PBEsol gives PtPdSi2 (space group Pmc21) (under +2.4% of biaxial strain in the (010) plane (on the ordered crystal's own axes)) a density of electronic states g(E) within roughly 0.4 eV on either side of the Fermi level of 0.240 states/eV per atom.
MS2 predicts that orthorhombic SnSiO4(010) (space group Cmmm, #65) (slab thickness = 12.9 Å) (remark: doubtful: it includes the strain energy of another functional's geometry) has a γ_surf of 1.36 J m⁻².
PBEsol predicts that a 2D sheet of AlTe has a VBM depth below vacuum of 4.84 eV.
HSE06@PBE predicts that defect stannite ZnIn2Se4(101) (slab thickness = 10.2 Å) has an electron affinity of 4.49 eV.
PBEsol gives a slab model of the (10-10) surface of Pt2Al3 (thickness ≈ 11 Å, Ga substituted for the outermost Al) a calculated band gap Eg of 0.00 eV.
PBEsol gives H_i^0 in tetragonal Ba2GaTaO6 (space group P4/mmm, #123) (30-atom supercell) a calculated widest gap in the density of states around EF of 1.874 eV and a calculated energy gap between occupied and unoccupied states of 0.000 eV.
WC gives zincblende FeN(110) (slab thickness = 7.5 Å) a γ_surf of 1.77 J m⁻².
PBE+D3(BJ) predicts that a 2D sheet of rhombohedral CNH6F (space group R3m, #160) (1-layer) has a cleavage energy Ecl of 0.28 J m⁻².